Crystal & Symmetry & System & Functional & Result \\
\hline
MgCo2Si(100) surface & P4/mmm & terminated by a half layer of MgSi, with 2 Co beneath & r2SCAN meta-GGA & work function 3.59 eV \\
Sr2SiS4(011) surface & P21/m & SrS-terminated, with S beneath, from the bulk band edges & HSE06 hybrid DFT & ionization energy 5.76 eV \\